{"formula": "wurtzite GaN with 16.7% Sc on the cation sublattice", "case": "(0001) film at 0% biaxial strain, one quasi-random Ga40Sc8N48 cell", "xc": "r2SCAN+rVV10", "remark": "not checked against measurements", "lattice constant a [Å]": 3.235, "lattice constant c [Å]": 5.196}
{"formula": "gaseous Bi(iBu)Cl2", "xc": "PBE0-D3(BJ)", "Bi-C distance (centre to ligand) [Å]": 2.245, "Bi-Cl distance (centre to ligand) [Å]": 2.446, "intrinsic atomic orbital charge on the central Bi [e]": 1.00, "Bader charge on the central Bi [e]": 1.33}
{"formula": "methylated a-SiO₂ representing SiOCH, with surface densities of 2.8 nm⁻² for Si-CH₃ and 1.4 nm⁻² for OH", "case": "HfCl4 adsorbed on a full inhibitor layer of bis(dimethylamino)dimethylsilane (bound by SiMe2(NMe2)2 + H* → SiC4H12N* + C2H7N; 0.7 per nm²), 1.45 nm² cell", "xc": "HSE06-D3(BJ)//r2SCAN+rVV10", "remark": "not checked against measurements; one patch of a glass that a learned potential made; the slab may have a lower form", "molecular adsorption energy (negative if bound) [eV]": -0.68}
{"formula": "an isolated pair of neutral Br and Ru atoms", "case": "lowest electronic state found, the interaction energy over the bare nuclei's repulsion", "xc": "scalar-relativistic r2SCAN", "remark": "not checked against measurements", "screening function (2.2 Å apart)": -0.000315}